BEEF-vdW on rev-vdW-DF2 geometries predicts that an ordered monolayer of the carboxylic acid C19H38O2 (R-COOH → RCOO* + ½ H2, R = octadecyl) on clean copper (111) surface (remark: not checked against measurements; a small difference, which magnifies errors) has a ΔE per added molecule (3.64 → 4.55 molecules/nm², ΔE < 0 favorable) of -1.6 eV and a ΔE per added molecule (4.55 → 5.21 molecules/nm², ΔE < 0 favorable) of -1.6 eV.

optB88-vdW//r2SCAN+rVV10 predicts that an inhibitor layer of HCOOH (bound by HCOOH → CHO2* + ½ H2) on bare W(110) (1.48 nm² cell) (remark: r2SCAN+rVV10 missed its lab check on layers' densities and losses) has a stepwise reaction energy per added molecule for a coverage increase from 0 to 0.7 molecules/nm² of -2.10 eV, a stepwise reaction energy per added molecule for a coverage increase from 0.7 to 1.3 molecules/nm² of -2.15 eV, a stepwise reaction energy per added molecule for a coverage increase from 1.3 to 2 molecules/nm² of -2.03 eV, a stepwise reaction energy per added molecule for a coverage increase from 2 to 2.7 molecules/nm² of -2.34 eV, a stepwise reaction energy per added molecule for a coverage increase from 2.7 to 4 molecules/nm² of -2.20 eV and a stepwise reaction energy per added molecule for a coverage increase from 4 to 4.7 molecules/nm² of -2.31 eV.